Computed values

r2SCAN+rVV10 predicts that the reaction O-H* + AlCl3 → O-AlCl2* + HCl on amorphous SiO2 surface bearing 4.1 OH groups per nm² (1.45 nm² cell) (remark: this method missed its lab check on barriers; one patch of a glass that a learned potential made; the adsorbed and transition states count from slightly different forms of the surface; the slab has a lower form) has an activation energy from the adsorbed state of 0.68 eV.